DFT results

Formula; Space group; Functional; Elastic constant (C11) [GPa]; Elastic constant (C12) [GPa]; Elastic constant (C44) [GPa]
NaBa4Sb3O12; Im-3m; DFT-r2SCAN; 224; 67.3; 79.0